Within r2SCAN, wurtzite AlN with 16.7% Ca and 8.33% V on the cation sublattice (stress-free, one quasi-random Al36Ca8V4N48 cell) (remark: the same calculation in r2SCAN+rVV10 missed its lab check) is found to have a thickness-mode electromechanical coupling coefficient kt² of 6.6 %.